Simulation summary

Crystal; Space group; Functional; Remark; Result
triclinic C14H18CoN12O8; P-1; r2SCAN+rVV10; -; "elastic constant (C24) 2.9 GPa; elastic constant (C25) -6.2 GPa; elastic constant (C26) -17.2 GPa; elastic constant (C34) -3.7 GPa; elastic constant (C35) -0.3 GPa; elastic constant (C36) -1.4 GPa"
PtS2; R-3m; r2SCAN+rVV10; elastically unstable; "elastic constant (C11) 157 GPa; elastic constant (C12) 46.1 GPa; elastic constant (C13) 8.3 GPa; elastic constant (C33) 24.1 GPa; elastic constant (C44) -5.2 GPa; elastic constant (C14) 1.1 GPa"
monoclinic ordered Ge0.5Si0.5; P2_1; r2SCAN; -; "elastic constant (C11) 148 GPa; elastic constant (C12) 52.5 GPa; elastic constant (C13) 52.6 GPa; elastic constant (C22) 148 GPa; elastic constant (C23) 52.5 GPa; elastic constant (C33) 148 GPa"
triclinic Pr6RuBr10; P-1; r2SCAN+rVV10; -; "elastic constant (C24) 2.7 GPa; elastic constant (C25) -0.5 GPa; elastic constant (C26) -8.7 GPa; elastic constant (C34) -9.7 GPa; elastic constant (C35) -5.6 GPa; elastic constant (C36) 2.9 GPa"
Ge3AsP2; C2/m; r2SCAN+rVV10; -; "elastic constant (C11) 42.3 GPa; elastic constant (C12) 30.5 GPa; elastic constant (C13) 17.3 GPa; elastic constant (C22) 152 GPa; elastic constant (C23) 13.1 GPa; elastic constant (C33) 98.8 GPa"
triclinic FeH2C8O8F12; P-1; r2SCAN+U+rVV10; -; "elastic constant (C11) 13.5 GPa; elastic constant (C12) 12.2 GPa; elastic constant (C13) 7.6 GPa; elastic constant (C22) 18.0 GPa; elastic constant (C23) 5.0 GPa; elastic constant (C33) 28.4 GPa"
Sc2Mg2AgAu2Zn; P-4m2; r2SCAN; -; "elastic constant (C11) 155 GPa; elastic constant (C12) 41.3 GPa; elastic constant (C13) 79.3 GPa; elastic constant (C33) 118 GPa; elastic constant (C44) 56.8 GPa; elastic constant (C66) 19.3 GPa"
tetragonal ordered Ba3In0.5Al0.5; I4/mmm; r2SCAN; -; "elastic constant (C11) 27.2 GPa; elastic constant (C12) 6.2 GPa; elastic constant (C13) 7.8 GPa; elastic constant (C33) 17.5 GPa; elastic constant (C44) 7.9 GPa; elastic constant (C66) 9.5 GPa"
La2Zn2In3; Cmcm; r2SCAN; -; "elastic constant (C11) 113 GPa; elastic constant (C12) 31.3 GPa; elastic constant (C13) 45.6 GPa; elastic constant (C22) 126 GPa; elastic constant (C23) 27.7 GPa; elastic constant (C33) 105 GPa"
orthorhombic Ta3WMo8; Immm; r2SCAN; -; "elastic constant (C11) 414 GPa; elastic constant (C12) 214 GPa; elastic constant (C13) 163 GPa; elastic constant (C22) 413 GPa; elastic constant (C23) 161 GPa; elastic constant (C33) 455 GPa"
Rh2ZnAl8; C2/m; r2SCAN; -; elastic constant (C46) 0.7 GPa
AgMnIn2Te4; Fmm2; r2SCAN+rVV10; -; "elastic constant (C44) 17.7 GPa; elastic constant (C55) 14.0 GPa; elastic constant (C66) 9.6 GPa"
orthorhombic CuPdAsS2; Cmc2_1; r2SCAN; -; "elastic constant (C11) 148 GPa; elastic constant (C12) 94.0 GPa; elastic constant (C13) 59.3 GPa; elastic constant (C22) 156 GPa; elastic constant (C23) 61.6 GPa; elastic constant (C33) 198 GPa"
triclinic KCa2(HPO4)(H2PO4)3·2H2O; P1; r2SCAN; -; "elastic constant (C24) -9.2 GPa; elastic constant (C25) 5.6 GPa; elastic constant (C26) -11.1 GPa; elastic constant (C34) -3.2 GPa; elastic constant (C35) 0.4 GPa; elastic constant (C36) 7.5 GPa"
monoclinic AgMnInTe3; Cm; r2SCAN+rVV10; -; elastic constant (C46) -4.0 GPa
orthorhombic BaCo2In3; Cmcm; r2SCAN; -; "elastic constant (C44) 39.4 GPa; elastic constant (C55) 41.6 GPa; elastic constant (C66) 25.3 GPa"
monoclinic LiHoP4O12; C2/c; r2SCAN; -; "elastic constant (C44) 36.1 GPa; elastic constant (C55) 41.3 GPa; elastic constant (C66) 25.4 GPa; elastic constant (C15) 11.8 GPa; elastic constant (C25) 6.0 GPa; elastic constant (C35) 14.4 GPa"
monoclinic BaY2Ge3O10; P2_1/m; r2SCAN; -; elastic constant (C46) 14.6 GPa
tetragonal FeCuAl2; P4/mmm; r2SCAN; -; "elastic constant (C11) 225 GPa; elastic constant (C12) 105 GPa; elastic constant (C13) 90.4 GPa; elastic constant (C33) 208 GPa; elastic constant (C44) 120 GPa; elastic constant (C66) 129 GPa"
triclinic MgGa2Te3Se; P1; r2SCAN+rVV10; -; "elastic constant (C45) -0.5 GPa; elastic constant (C46) -0.1 GPa; elastic constant (C56) 0.9 GPa"
KMoO2(PO4); Fddd; r2SCAN; -; "elastic constant (C11) 68.5 GPa; elastic constant (C12) 23.4 GPa; elastic constant (C13) 54.4 GPa; elastic constant (C22) 49.8 GPa; elastic constant (C23) 20.8 GPa; elastic constant (C33) 110 GPa"
orthorhombic RhPtGe2; Pmn2_1; r2SCAN; -; "elastic constant (C44) 96.9 GPa; elastic constant (C55) 83.9 GPa; elastic constant (C66) 85.4 GPa"
monoclinic Sr5Au2N2; C2/m; r2SCAN+rVV10; -; elastic constant (C46) 0.6 GPa
orthorhombic Hf3Rh4Ge2Si2; Immm; r2SCAN; -; "elastic constant (C44) 84.7 GPa; elastic constant (C55) 83.6 GPa; elastic constant (C66) 119 GPa"